Calculated properties

r2SCAN shifted to the HSE06 gap run on Cs2ZnRu(CN)6 in Fm-3m finished: onset of direct absorption at 10 per μm = 6.09 eV, direct absorption at 589 nm = 0.00 per μm, efficiency of an ideal solar cell 0.5 μm thick by direct absorption = 0.0 %